Calculated properties

Calculations on a substitutional indium impurity at the hafnium site adjacent to an interstitial copper atom in monoclinic HfO₂ (P2₁/c) (charge +1, spin 1/2, about C1 symmetry, nucleus: Hf with 7 O at 2.05 to 2.22 Å and 1 Cu at 2.58 Å, 2.58 Å from the atom with the most spin) with DD-PBE0 on HSE06 geometries yield a net spin on the atom (in its Voronoi cell) of -0.005 electrons. With r2SCAN on HSE06 geometries, we obtain for a substitutional platinum impurity at the silicon site in 4H-SiC (4H polytype, charge -1, spin 3/2, on the hexagonal site of Si, about C3v symmetry, nucleus: C with 4 Si at 1.87 to 1.89 Å, 4.77 Å from the atom with the most spin, mean of 9 alike) a net spin on the atom (in its Voronoi cell) of 0.029 electrons.